PET-OMat-S (machine-learned potential) predicts that orthorhombic Ta2 W3 in Fmmm (+1% [100] uniaxial strain) has an energy relative to the unstrained cell of 1.395 meV/atom and a uniaxial stress, positive in tension of 2.648 GPa.
CHGNet 0.3.0 (machine-learned potential) gives monoclinic Cu1 Ni1 in C2/m (-1.2% [010] uniaxial strain) an energy relative to the unstrained cell of 0.834 meV/atom and a uniaxial stress, positive in tension of -2.006 GPa.
DFT-PBE gives NaH6TeO6F in R3 (-2.4% uniaxial strain along [0001], other dimensions held) an energy relative to the unstrained cell of 1.765 meV/atom and a uniaxial stress, positive in tension of -1.865 GPa.
DFT-PBEsol gives tetragonal Ba1 Hf2 O6 Sr1 in P4/mmm (-1.2% [001] uniaxial strain) an energy relative to the unstrained cell of 2.291 meV/atom and a uniaxial stress, positive in tension of -4.232 GPa.
MACE-MPA-0 (machine-learned potential) gives NbMn2 Laves phase (-1.5% [11-20] uniaxial strain) an energy relative to the unstrained cell of 1.539 meV/atom and a uniaxial stress, positive in tension of -2.519 GPa.
DFT-PBE predicts that monoclinic Co1 Ir7 Sc4 in C2/m (+1.6% [001] uniaxial strain) (remark: doubtful: it includes the strain energy of another functional's geometry) has an energy relative to the unstrained cell of -0.997 meV/atom.
MS2 gives zinc-blende ZnS (-0.5% isotropic strain within the (111) plane) an energy relative to the unstrained cell of 0.667 meV/atom and a mean in-plane stress, positive in tension of -0.801 GPa.
PET-OMat-S (machine-learned potential) predicts that HfVO4 in I-4m2 (-3% biaxial strain in the (001) plane) has an energy relative to the unstrained cell of 18.73 meV/atom and a mean in-plane stress, positive in tension of -7.562 GPa.